According to r2SCAN+rVV10, PbZn31Te32 (space group P-43m) has a net magnetization of 0.00 μ_B/atom. At the r2SCAN level, Pt₃Ni₅ (space group Immm, No. 71) shows a ΔEf of -0.10 eV atom⁻¹. At the r2SCAN level, copper(I) telluride (Cu₂Te) (space group C2/m, No. 12) shows a B0 of 28 GPa. At the r2SCAN+rVV10 level, Ag2SnF6 (space group P-31m) shows a calculated bandgap of 1.59 eV. At the r2SCAN level, HfLuSr₃O₅N (space group Cc, No. 9) shows a net magnetization of 0.00 μ_B/atom. At the r2SCAN+rVV10 level, Cr₃O₅ (space group Cmcm, No. 63) shows a net magnetization of 1.00 μ_B/atom. At the r2SCAN+rVV10 level, Ni2V2O7 (space group P21/c) shows a largest local moment of 1.61 Bohr magnetons, a saturation magnetization of 0.00 T and a FM stabilisation energy against the most favourable competing order of -7 meV per magnetic atom. At the HSE06 level, MgBe2S3 (space group Cmc21) shows a ΔEf of -1.29 eV atom⁻¹.